SiO$_2$(101) (α-cristobalite, 4.9 single silanols/nm²), reaction O-SiH2(NMe2)* + H2O → O-SiH2(OH)* + HNMe2 (co-reactant's ligand exchange; following O-H* + SiH2(NMe2)2 → O-SiH2(NMe2)* + HNMe2; the grafted Si is bonded to one O of the surface), lateral cell size 1.63 nm²; r²SCAN+rVV10 (remark: not checked against measurements); adsorption energy before reaction (negative if bound): -0.71 eV; reaction energy (from the separated reactants to the separated products): -0.08 eV; reaction energy (from the separated reactants to the separated products, at the best site found): -0.47 eV; reaction energy (from the separated reactants to the adsorbed products, before desorption): -0.80 eV; desorption energy of the gaseous product: 0.72 eV
F-terminated m-HfO$_2$($\bar{1}$11) (18.3 F nm⁻²), reaction Hf(Me2amd)* + F* + H(Me2amd)(g) → Hf(Me2amd)2* + HF(g) (Me2amd = N,N'-dimethylacetamidinate) at a top Hf atom (originally bonded to 6 F; already out on the surface, 6.3 Å from its lattice site), restructured surface, 1.31 nm² supercell; ωB97M-V//r²SCAN+rVV10 (remark: not checked against measurements; includes a rearrangement of the surface; the surface has many rebuilt forms, and lower ones may exist; the surface is metastable, as it has a lower form); reaction energy of the ligand's uptake: -0.89 eV
bare TiSi$_2$ (001) substrate (C54 phase), Cl atom (bonded to Ti of the surface; Cl-surface Ti 2.26 Å; one of 2 alike) of reacted GeCl4 (split into Ge (on Si) and 4 × Cl (on Ti)), coverage 0.64 × 10¹⁴ cm⁻²; PBEsol ΔSCF on r²SCAN+rVV10 geometries (remark: its lab check passed, but had no case like this; the thin slab distorts; the surface is metastable, as it has a lower form; other products may be lower); core-level Cl 2p3/2 binding energy (from the Fermi level, calibrated to one measured line): 198.01 eV
gas-phase dissociation ZrF3(NMe2) → ZrF3 + NMe2; CCSD(T)//ωB97X-D3(BJ) (remark: not checked against measurements); bond dissociation energy at 0 K: 3.96 eV
the gas-phase dissociative electron attachment e⁻ + WFCl4 → WFCl3⁻ + Cl; CCSD(T)//ωB97X-D3(BJ) (remark: not checked against measurements); thermochemical threshold energy at 0 K: 0.68 eV
amorphous In-Ga oxide (In:Ga = 1:5), O atom (of a hydroxyl; neighbours Ga at 1.87 Å (which has 5 O), In at 2.19 Å (6 O); H at 1.040 Å; 1.04 Å from the defect) at interstitial H (charge +1; as a hydroxyl; nearest metals Ga at 2.3 Å, Ga at 2.5 Å, In at 2.5 Å, Ga at 2.6 Å and Ga at 3.0 Å), 1 eV broadening, energy scale calibrated to ZnO's measured peak; r²SCAN with half a core hole (remark: not checked against measurements; a learned potential made the glass); peak cross-section of the O K-edge absorption (1st of 4 peaks): 0.89 Mb; peak cross-section of the O K-edge absorption (2nd of 4 peaks): 0.87 Mb; peak cross-section of the O K-edge absorption (3rd of 4 peaks): 1.32 Mb; peak cross-section of the O K-edge absorption (4th of 4 peaks): 0.71 Mb
aqueous conversion of [Ti(C2O4)2(OH)(H2O)]⁻ (octahedral, singlet, ligand bound by 4 carboxyl O) to [Ti(C2HO4)(C2O4)(OH)2]⁻ (octahedral, singlet, ligand bound by 4 carboxyl O, protonated at carboxyl O), balanced by liquid water; ligand, in any protonation state: oxalate; ωB97M-V/SMD//B3LYP-D4 with 12 explicit outer waters and a learned potential's vibrations (remark: not checked against measurements; unsure by about 10 kJ/mol); standard Gibbs energy change at 25 °C: 24.0 kJ/mol
amorphous indium gallium oxide with an atomic In:Ga ratio of 1:2, O atom (bonded to 1 In and 2 Ga; 3.47 Å from the defect) at an O vacancy (charge +2; the missing O was bonded to 2 In and 1 Ga; nearest metals In at 2.1 Å, Ga at 2.2 Å, In at 2.5 Å, In at 2.9 Å and In at 3.1 Å); r2SCAN (remark: such values missed their lab check; a learned potential made the glass; includes a lasting rearrangement of the glass); quadrupole coupling C_Q of ¹⁷O: 6.35 MHz; field-gradient asymmetry η: 0.23
sinoite (Si$_2$N$_2$O), scandium atom occupying a silicon lattice site (ScSi), ground-state configuration in each charge state; r2SCAN (remark: one charge would lose its carrier to a band; not checked against measurements); transition level above valence band (+1/0): -0.23 eV; pressure coefficient of the transition level's height above the valence band (+1/0): 10 meV/GPa; pressure coefficient of the transition level's depth below the conduction band (+1/0): 57 meV/GPa
individual Ag adatom on Au(111) at +1.5% (tensile) in-plane biaxial strain; r²SCAN+rVV10 (remark: not checked against measurements); hopping diffusion barrier in the easiest direction: 0.092 eV
monoclinic ZrO2 (P21/c), Mg on Zr's site next to Ta on Zr's site, charge -2, spin 1/2, about C1 symmetry, nucleus: Mg with 6 O at 2.04 to 2.28 Å, part of the defect, 3.17 Å from the atom with the most spin; HSE06; quadrupole coupling eQVzz/h of ²⁵Mg: 3.59 MHz; field-gradient asymmetry η: 0.28; net spin on the atom (in its Voronoi cell): 0.001 electrons
single-layer AlInSe$_2$Te with the α-In$_2$Se$_3$ structure, layer sequence Se–Al–Te–In–Se from the bottom, optimized from a polar initial structure, lower metal tetrahedrally and upper metal octahedrally coordinated; PBEsol (remark: not checked against measurements; rough, as the gap is nearly or fully closed; the polar form is unstable; another form is lower than the polar one); thickness between its outer atomic planes: 6.82 Å; height of the middle anion above the metals' mean: 0.307 Å; out-of-plane 2D polarization (positive upward): -10.51 pC/m; electrostatic potential step (vacuum above minus below): -1.187 V